First-principles data

Crystal	System	Method	Remark	Harmonic frequency [1/cm]	Harmonic frequency with H replaced by D [1/cm]
α-cristobalite SiO₂(101) with a single-silanol density of 4.9 nm⁻²	band of the bend of OH bonded to Si (the lower in wavenumber of 2 such; one mode per cell) at the reacting site after the step O-SiH2I* + H2O → O-SiH2(OH)* + HI (earlier: SiH2I2 binds at O-H and loses I as HI), 1.6 nm² surface cell	r2SCAN+rVV10	such values missed their lab check in r2SCAN+rVV10; the product may have lower forms	1034	782